When the aqueous cleavage of the Si-O bond of SiF3-OSi(OH)3 (a cluster model of SiO2) by water (1 further explicit water, in pure water, associative path) is calculated with ωB97M-V/SMD//B3LYP-D4 (remark: this method missed its lab check), the ΔE_elec of TS4 (Si–O cleavage) vs. separated reactants is -15.0 kJ/mol and the ΔE_elec of the product complex vs. separated reactants is -24.4 kJ/mol.